DFT results

Task: estimate the hybrid DFT (HSE06) result for a (100) film of NbPd (about 9 Å thick (on the ordered crystal's own axes), with V for the outermost Nb) (remark: doubtful).
Answer: WF 3.9 eV

Q: What does DFT (r2SCAN) give for the (11-20) surface of CoNi3 (R-3m) (4.9 Å film)?
A: The WF is 4.3 eV.

Task: estimate the HISS result for a (101) film of Pt4Ag (about 10 Å thick ({531} on the underlying cubic axes), with Ni for the outermost Pt) (remark: doubtful).
Answer: WF 4.5 eV

Q: What does DFT (r2SCAN) give for the point defect As<sub>Te</sub> (next to 1 In and 2 Sb) in a sheet of BiInSb<sub>2</sub>Te<sub>6</sub> (site fraction 1/12) (remark: doubtful)?
A: The WF is 5.2 eV.

Q: What does DFT (r2SCAN) give for the (110) face of La-Cu compound La<sub>3</sub>Cu (#123) (12.8 Å thick film)?
A: The WF is 2.7 eV.

Q: What does DFT-PBEsol give for the (110) face of W-Mo compound W<sub>6</sub>Mo (#12) (8.7 Å thick film)?
A: The WF is 4.7 eV.

Q: What does hybrid DFT (HSE06) give for the (111) face of L12 Pt<sub>3</sub>Sn (4.6 Å thick film)?
A: The WF is 5.2 eV.

Q: What does DFT-PBEsol give for the (110) face of La-Au-Zn compound La<sub>3</sub>AuZn<sub>2</sub> (#123) (5.3 Å thick film)?
A: The WF is 2.8 eV.